Computed values

[PBEsol ΔSCF on r2SCAN+rVV10 geometries] bare monoclinic ZrO2(-111), C atom (in C12H10Co2O6; bonded to O and Co; one of 5 alike) of reacted dicobalt hexacarbonyl tert-butylacetylene (rearranged), coverage 0.75 per nm² (remark: its lab check passed, but had no case like this; other products may be lower; less sure, as electrons probably drifted into a level that the hole pulls down): C 1s BE (vs. E_vac of the adsorbate-free surface, one-point calibration to experiment) = 292.91 eV
[r2SCAN ΔSCF on r2SCAN+rVV10 geometries] bare monoclinic-phase HfO2 (001) substrate, C atom (bonded to H, 2 C and Ru, and to Hf of the surface; one of 2 alike) of intact adsorbed Ru(EtCp)2, surface coverage 0.95 nm⁻² (remark: its lab check passed, but had no case like this; the surface is metastable, as it has a lower form; partly dissociated, with a bond stretched by over 18%; a bond of the surface opens): C 1s BE (vs. E_vac of the adsorbate-free surface, one-point calibration to experiment) = 289.97 eV